Q: What does LDA on r2SCAN+rVV10 geometries give for a short-circuited Ni(110)/Hf₀.₅Zr₀.₅O₂(001)/Ni(110) capacitor with a polar Pca2_1 film (8 cation layers thick, ordered alloy, fcc Ni strained to match the film, abrupt interfaces, single domain, polarization relative to cubic fluorite) (remark: not checked against measurements)?
A: The E_⊥ in the film (normal to the film plane, negative if opposing P) is 2.9 MV/cm.

Task: estimate the r2SCAN+rVV10 result for a short-circuited TaN(111)/GaN(0001)/TaN(111) capacitor with a wurtzite film and N-terminated electrodes (single-domain slab with 8 cation planes, TaN in the NaCl structure strained to fit it, atomically abrupt interfaces) (remark: not checked against measurements; an electrode reconstructed).
Answer: E_⊥ in the film (normal to the film plane, negative if opposing P) -1.8 MV/cm